Calculated properties

| Formula | Space group | Case | Theory | Remark | Result |
|---|---|---|---|---|---|
| pristine amorphous HfO2 surface | - | etch step *Hf + *OH + HCl(g) → *Hf-Cl + H2O(g) (HCl turning OH into H2O; once the site has reacted with 1 HCl), in-plane supercell area: 1.19 nm2 | HSE06-D3(BJ)//r²SCAN+rVV10 | not checked against measurements; a barrierless path may exist; a higher saddle may lie on the way; one patch of a glass that a learned potential made | overall barrier (largest rise from any state to a later one, desorption included) 0.55 eV |
| MgZnO2 | Pmc21 | Pt on Mg's site, an ordered alloy | hybrid DFT (HSE06) | - | highest stable charge 2 e |